First-principles data

Within r2SCAN+rVV10, magnesium-doped TiO2 anatase (1 Mg in place of titanium and 1 vacant oxygen site in 8 formula units) (lowest arrangement found, stress-free, space group Cm) (remark: not checked against measurements; the anatase cell is probably only metastable) is found to have a shortest lattice constant of 3.725 Å, a middle lattice constant of 3.865 Å, a longest lattice constant of 9.839 Å, a volume per formula unit of 35.39 Å³ and a largest displacement from an ideal site of 1.04 Å.